DFT-r2SCAN predicts that a (100)-oriented intermetallic YIrSn surface in #62 (Y-terminated, with Sn beneath) has a perpendicular relaxation of the outermost yttrium atoms away from the slab's central plane of -0.31 angstrom.
DFT-r2SCAN gives a (0001)-oriented intermetallic BaTl2 surface in #194 (terminated by half a plane of Ba, with Tl beneath) a perpendicular relaxation of the outermost barium atoms away from the slab's central plane of -0.28 angstrom.
DFT-r2SCAN predicts that a (001)-oriented Ruddlesden–Popper Ba3Zr2O7 surface (O-terminated, with Ba beneath) has a perpendicular relaxation of the outermost oxygen atoms away from the slab's central plane of -0.03 angstrom.
DFT-r2SCAN predicts that a (001)-oriented intermetallic Ca5MgIn6 surface in #71 (Ca-terminated, with CaIn2 beneath) has a perpendicular relaxation of the outermost calcium atoms away from the slab's central plane of -0.04 angstrom.
r2SCAN+rVV10 predicts that the (103) surface of SrSn2Se3 (strontium tin selenide) in #71 (SrSn2Se3-terminated, with SrSn2Se3 beneath) has a perpendicular relaxation of the outermost selenium atoms away from the slab's central plane of -0.05 angstrom, a perpendicular relaxation of the outermost tin atoms away from the slab's central plane of -0.11 angstrom and a perpendicular relaxation of the outermost strontium atoms away from the slab's central plane of 0.01 angstrom.
DFT-r2SCAN gives a (10-17)-oriented ordered Sr0.5Ca0.5O surface in #166 (terminated by half a plane of Ca, with O beneath) a perpendicular relaxation of the outermost calcium atoms away from the slab's central plane of -0.09 angstrom.
DFT-r2SCAN predicts that a (31-3)-oriented intermetallic Sc3Au2Ga4 surface in #12 (Sc3Au2Ga4-terminated, with Sc3Au2Ga4 beneath) has a perpendicular relaxation of the outermost scandium atoms away from the slab's central plane of -0.12 angstrom and a perpendicular relaxation of the outermost gold atoms away from the slab's central plane of -0.05 angstrom.
r2SCAN+rVV10 gives the (001) surface of Mg2Cd3Se5 in I-4m2 (ending in half a plane of Cd over Se, Mg, Se, Cd, Se and Cd) a perpendicular relaxation of the outermost cadmium atoms away from the slab's central plane of -1.31 angstrom.
r2SCAN+rVV10 predicts that a (001)-oriented Mg2Sn2AsP3 surface in #5 (terminated by half a plane of As, with Mg beneath) has a perpendicular relaxation of the outermost arsenic atoms away from the slab's central plane of -0.32 angstrom.
DFT-r2SCAN predicts that a (110)-oriented intermetallic LuNi4Cd surface in #216 (terminated by half a plane of Ni, with LuNi2Cd beneath) has a perpendicular relaxation of the outermost nickel atoms away from the slab's central plane of -0.22 angstrom.
r2SCAN+U gives the (11-1) surface of BaCrF6 in C2/m (ending in 2 F over BaCrF2) a perpendicular relaxation of the outermost fluorine atoms away from the slab's central plane of 0.01 angstrom.
DFT-r2SCAN predicts that the (100) surface of BaCu4S3 in Cmcm (ending in BaCu4S3 over BaCu4S3) has a perpendicular relaxation of the outermost barium atoms away from the slab's central plane of 0.12 angstrom.